When hexagonal WMoS2Se2 [P-6m2] (biaxially strained by +1% in the (0001) plane, cell otherwise fixed) is calculated with rev-vdW-DF2, the ΔE vs. the undeformed cell is 3.039 meV atom⁻¹ and the average in-plane stress (tensile positive) is 2.434 GPa.

When monoclinic SnSi5C6 [Pm] ((001) in-plane biaxial strain of +0.75%) is calculated with GFN1-xTB (tight binding), the electron effective mass m* is 0.43 m_e.

When monoclinic La2CdSnO6 [P21/c] (shear strain of +3.6% between the [100] and [010] directions) is calculated with PET-MAD-S 1.6 (machine-learned potential), the ΔE vs. the undeformed cell is 3.147 meV atom⁻¹ and the shearing stress is 1.965 GPa.

We ran MACE-MPA-0+D3(BJ) (machine-learned potential) on Li2TaNbO6 [R3] (at 3 GPa) and found that its volume per atom is 10.4 Å3/atom.

We ran DFT-PBEsol on La2HgPbSi2 [Imm2] (+1.5% uniaxial strain along [100], other dimensions held) and found that its mean nearest-neighbour distance is 2.798 Å, its minimum distance from Si to its nearest neighbors is 2.483 Å and its longest Si–X distance (X = first-shell neighbor) is 2.647 Å.

When tetragonal HfZrSi2O8 [I-4m2] (under uniaxial strain of +1% in the [001] direction) is calculated with HSE06@PBE, the calculated bandgap energy is 6.80 eV.

When orthorhombic calcium selenate [Cmcm] is calculated with DFT-PBEsol, the Voigt–Reuss–Hill shear modulus is 27.17 GPa, the E_Hill is 70.51 GPa, the Poisson's ratio (Voigt–Reuss–Hill average) is 0.298, the polycrystalline longitudinal elastic wave velocity v_l is 5.083 km s⁻¹ and the polycrystalline shear wave velocity is 2.728 km s⁻¹.

We ran DFT-PBEsol on In2GaAlS6 [P-6m2] and found that its volume per atom is 20.7 Å3/atom.

When tetragonal SnGeSeTe [P4/mmm] is calculated with PET-OMAD-S (machine-learned potential), the frequency of the lowest Γ-point optical mode (negative values denote imaginary frequencies) is -116.8 1/cm.

When TiV4Si3 [I4/mcm] (+2.4% biaxial strain in the (001) plane, other dimensions held) is calculated with DFT-r2SCAN, the mean nearest-neighbour distance is 2.489 Å, the minimum distance from Si to its nearest neighbors is 2.343 Å and the longest Si–X distance (X = first-shell neighbor) is 2.754 Å.

When orthorhombic CoFe [Imma] is calculated with PET-OMat-S (machine-learned potential), the formation energy from the elements is -0.04 eV/atom.

We ran SevenNet-l3i5 (machine-learned potential) on Cs3HoBr6 [Fm-3m] and found that its formation energy from the elements is -1.94 eV/atom.

We ran r2SCAN+rVV10 on Sc2Ge2Te5 [P-3m1] (+1% biaxial strain in the (11-20) plane) and found that its calculated minimum vertical band gap is 0.798 eV.

When monoclinic GeSi5N8 [Pm] ((001) in-plane biaxial strain of +1.6%) is calculated with DFT-PBEsol, the longest Si–X distance (X = first-shell neighbor) is 1.776 Å and the strain perpendicular to the (001) plane is -1.207 %.

We ran HSE06@PBE on tetragonal Y2TaNbO8 [P-4m2] (biaxially strained by -1.5% in the (100) plane, cell otherwise fixed) and found that its calculated bandgap energy is 3.93 eV.

We ran PBE+SOC on hexagonal LaNiLi [P-62m] (-3.6% strain along [0001], no Poisson relaxation) and found that its DOS within ~0.2 eV of E_F is 0.628 states/eV per atom.